Computed values

Zr6AuBi2 [P31m, #157], neutral interstitial hydrogen (H_i), 27-atom cell, from the pure elements by r2SCAN => defect formation enthalpy ΔH_f -0.60 eV
InGa5P3As3 [Pmm2], neutral P-on-Ga antisite (next to 3 As and 1 P), 24-atom cell, from the pure elements by SOGGA (remark: doubtful) => defect formation enthalpy ΔH_f 2.33 eV
Sn7Ge9 [P1, #1], neutral tin monovacancy (VSn) (site 6 of 7), 32-atom cell, Sn-rich by PET-OMat-S (machine-learned potential) => defect formation enthalpy ΔH_f 1.51 eV
YCu2Ga2 [I4/mmm], neutral Y vacancy, 25-atom cell, from the pure elements by r2SCAN+SOC (remark: doubtful: it includes the strain energy of another functional's geometry) => defect formation enthalpy ΔH_f 4.43 eV
PtAuAl4 [P4/mmm, #123], neutral aluminum monovacancy (VAl), 24-atom cell, from the pure elements by PET-OMat-S (machine-learned potential) => defect formation enthalpy ΔH_f 1.87 eV
Al2B2P3Sb [R3m, #160], neutral phosphorus monovacancy (VP) (site 3 of 3), 32-atom cell, from the pure elements by HSE06 (remark: doubtful: it includes the strain energy of another functional's geometry) => defect formation enthalpy ΔH_f 2.70 eV
VZn3Ga3 [R-3m], neutral V interstitial, 28-atom cell, from the pure elements by MACE-MPA-0 (machine-learned potential) => defect formation enthalpy ΔH_f 0.37 eV
Li6CuB4O10 [P1], neutral Li vacancy (site 6 of 6), 42-atom cell, from the pure elements by AM05 (remark: doubtful: it includes the strain energy of another functional's geometry) => defect formation enthalpy ΔH_f 2.51 eV
Mg2Zn6S7Se [Cm], neutral Mg vacancy (site 2 of 2), 32-atom cell, from the pure elements by LDA (remark: doubtful: it includes the strain energy of another functional's geometry) => defect formation enthalpy ΔH_f 5.50 eV
W7Mo [R-3m, #166], neutral molybdenum monovacancy (VMo), 32-atom cell, Mo-rich by r2SCAN+D3(BJ)+SOC (remark: doubtful: it includes the strain energy of another functional's geometry) => defect formation enthalpy ΔH_f 3.72 eV
HfAsO4F [C2/m], neutral As vacancy, 28-atom cell, from the pure elements by PBEsol => defect formation enthalpy ΔH_f 9.07 eV
MgHf2C [P6_3/mmc, #194], neutral magnesium monovacancy (VMg), 32-atom cell, from the pure elements by TM (remark: doubtful: it includes the strain energy of another functional's geometry) => defect formation enthalpy ΔH_f 2.21 eV
Cd6HgS5Se2 [R3m, #160], neutral cadmium monovacancy (VCd) (site 6 of 6), 42-atom cell, from the pure elements by PBEsol => defect formation enthalpy ΔH_f 3.87 eV
YGa4Al [Pmma], neutral Al-on-Ga antisite (next to 1 Al, 8 Ga and 3 Y), 48-atom cell, from the pure elements by PET-OMAD-S (machine-learned potential) => defect formation enthalpy ΔH_f 0.10 eV
Pb3CdS4 [Imm2, #44], neutral sulfur monovacancy (VS) (next to 2 Cd and 3 Pb), 24-atom cell, from the pure elements by LDA => defect formation enthalpy ΔH_f 2.35 eV
In3AlN4 [Pmm2], neutral Li interstitial, 32-atom cell, from the pure elements by r2SCAN (remark: doubtful) => defect formation enthalpy ΔH_f 0.03 eV
Pb6CdTe7 [I4/mmm, #139], neutral tellurium monovacancy (VTe) (site 2 of 4), 28-atom cell, from the pure elements by PBEsol => defect formation enthalpy ΔH_f 2.02 eV
Hf2S3Se [P21/m], neutral H interstitial, 24-atom cell, from the pure elements by SevenNet-0 (machine-learned potential) (remark: doubtful: it includes the strain energy of another functional's geometry) => defect formation enthalpy ΔH_f 0.59 eV
Cd4S3Se [Pm, #6], neutral cadmium monovacancy (VCd) (site 4 of 4), 32-atom cell, from the pure elements by r2SCAN+D3(BJ) => defect formation enthalpy ΔH_f 4.46 eV
Fr2AgSbCl6 [Fm-3m, #225], neutral chlorine self-interstitial (Cl_i), 30-atom cell, from the pure elements by HSE06 => defect formation enthalpy ΔH_f 1.60 eV
Pd3S4 [Fd-3m, #227], neutral sulfur-on-palladium antisite defect (SPd) (6-fold site), 56-atom cell, S-rich by rMS-RPBEl (remark: doubtful: it includes the strain energy of another functional's geometry) => defect formation enthalpy ΔH_f 2.57 eV
VMo2CrN4 [P3m1, #156], neutral vanadium-on-molybdenum antisite defect (site 1 of 2), 32-atom cell, from the pure elements by PBEsol (remark: doubtful: the cells may differ in a second way, such as a distortion that only some of them made, so their differences needn't come from the stated change) => defect formation enthalpy ΔH_f -1.84 eV
rhombohedral caesium lead fluoride, neutral lead monovacancy (VPb), 30-atom cell, from the pure elements by HSE06 (remark: doubtful: it includes the strain energy of another functional's geometry) => defect formation enthalpy ΔH_f 4.02 eV
V3N2 [R-3c, #167], neutral vanadium monovacancy (v_V), 40-atom cell, V-rich by r2SCAN+rVV10 => defect formation enthalpy ΔH_f 2.29 eV